Simulation summary

α-Al2O3 (R-3c), Ir on Al's site, charge +2, spin 1, about C1 symmetry, nucleus: Ir with 6 O at 1.87 to 1.98 Å, part of the defect and with the most spin | DD-PBE0 on HSE06 geometries (remark: transition-metal guests' couplings missed their lab check; the orbital term is left out, and may be large; the isotropic part lacks core polarization) | anisotropic ¹⁹³Ir hyperfine constant b (A∥ = a + 2b): 11.3 MHz